oxygen interstitial near the heterointerface of an amorphous Al$_{2}$O$_{3}$ film on amorphous InGa$_{3}$Zn$_{2}$O$_{8}$, interface 1, 4.4 Å into a-InGa$_{3}$Zn$_{2}$O$_{8}$, charge +2: bonded to 1 In + 2 O, charge -2: bonded to 1 Ga + 1 In + 1 Zn
functional: HISS
remark: one site in one model; a metastable level in HSE06; the defect moves or rebonds away from this site; its depth differs with its charge; the same calculation in HSE06 missed its lab check
transition level above valence band of amorphous InGa3Zn2O8 (0/-1): 2.68 eV
transition level above valence band of amorphous InGa3Zn2O8 (-1/-2): 1.76 eV

near-interface C_O plus H in an a-HfO$_{2}$/a-InGa$_{3}$Zn$_{2}$O$_{8}$ stack, 6.8 Å from interface 2 on the amorphous InGa$_{3}$Zn$_{2}$O$_{8}$ side
functional: HSE06
remark: one site in one model; one charge is only metastable; the glass itself may hold the carrier; the passivant doesn't stay bonded at the defect; includes a wider rearrangement of the stack; an unsure charge correction; its depth differs with its charge; this method missed its lab check
transition level above valence band of amorphous InGa3Zn2O8 (+7/+5): 2.90 eV